Crystal & Symmetry & Case & Functional & Remark & Result \\
\hline
CdZnSeTe & Cc, No. 9 & (010) face, 17.2 Å slab & GGA-PBEsol & - & VBM depth below vacuum 5.4 eV \\
Sc8C3Se3O & R-3m, No. 166 & neutral Sc(i), 30 atoms per supercell & r²SCAN & - & DOS near EF (about ±0.4 eV) 0.389 states/eV per atom \\
Ag3CuAl3 & I4mm, No. 107 & - & HISS & - & calculated electronic band gap 0.0 eV \\
FeNiZn2 & P4/mmm & (110) surface, 3.7 Å film & DFT-LDA & - & DOS near EF (about ±0.2 eV) 0.607 states/eV per atom; maximum spin magnetic moment on a single atom 2.527 μ_B \\
Sc6NbO12 & R-3 & neutral O interstitial, 38-atom cell & TM & - & DOS near EF (about ±0.4 eV) 0.433 states/eV per atom \\
Y2CuGe6 & Amm2 & - & PET-OMAD-S (machine-learned potential) & - & cell volume per atom 19 Å³ per atom \\
SrCuZn & P-62m, No. 189 & - & GGA-PBEsol & - & DOS near EF (about ±0.4 eV) 0.590 states/eV per atom \\
TaRuNiCu & Pmmm, No. 47 & Fe(Cu), 1 out of 8 & GGA-PBEsol & - & DOS near EF (about ±0.4 eV) 0.436 states/eV per atom; near-EF spin polarization -15.84 %; net μ_spin per cell 1.137 μ_B; maximum spin magnetic moment on a single atom 1.183 μ_B \\
La3Cu2Sn2 & Immm & - & DFT-LDA & - & magnetic moment 0.0 μ_B/atom \\
HfGe2BiO8 & - & (100) film, about 10 Å thick, with Se for the outermost O & mBEEF & - & work function 6.1 eV \\
ordered Cs0.2Rb0.8Br & I4/mmm, No. 139 & (001) face, 17.3 Å slab & r2SCAN+D3(BJ) & - & electron affinity 1.1 eV \\
K2MnGeF6 & R-3, No. 148 & (10-10) face, 7.0 Å slab & GGA-PBEsol & - & maximum spin magnetic moment on a single atom 4.098 μ_B \\
TiAu4Zn3 & Cmmm, No. 65 & - & WC & - & DOS near EF (about ±0.4 eV) 0.511 states/eV per atom \\
skutterudite IrAs3 & - & P(As), 1 out of 24 & SCAN+rVV10 & doubtful: it includes the strain energy of another functional's geometry & substitution energy -0.2 eV \\
Sc2SbTe & R-3m & neutral Te-on-Sc antisite, 28-atom cell, from the pure elements & r²SCAN & - & formation energy E_f 3.3 eV \\
NpPd2Si2 & I4/mmm, No. 139 & (100) face, 4.0 Å slab & GGA-PBEsol & not the ground state & magnetic moment 0.8 μ_B/atom \\
TiV2Mo & - & (110) slab, ~9 Å thick, outermost Ti replaced by Hf & r²SCAN & - & calculated electronic band gap 0.0 eV \\
Mo4Al3 & I4/mmm, No. 139 & Ga(Al) (next to 8 Al and 6 Mo), 1 out of 15 & vdW-DF3-opt1 & doubtful: it includes the strain energy of another functional's geometry & substitution energy 0.3 eV \\
BaAu8Cu4 & C2/m & - & r2SCAN-L & doubtful & DOS near EF (about ±0.4 eV) 0.255 states/eV per atom \\
InSbTe2 & R3m, No. 160 & (11-20) face, 10.7 Å slab & WC & - & electron affinity 4.0 eV \\
L21 TaNi2Ga & - & - & DFT-LDA & - & DOS near EF (about ±0.2 eV) 0.547 states/eV per atom; avg. Fermi velocity vF 3.640 10⁵ m/s \\
BaAu2O2 & I41/amd, No. 141 & - & HSE & - & calculated maximum gap around the Fermi energy 2.616 eV; calculated occupied-unoccupied gap 2.616 eV \\
Au7Zn & Fm-3m & In substituting for Zn, 1 in 4 & HSE & doubtful: it includes the strain energy of another functional's geometry & substitution energy 0.0 eV \\
fergusonite GdTaO4 & C2/c, No. 15 & La(Gd), 1 out of 4 & PBEsol+SOC & doubtful & net μ_spin per cell 20.86 μ_B; maximum spin magnetic moment on a single atom 6.744 μ_B; magnitude of the largest atomic orbital magnetic moment 0.015 μ_B \\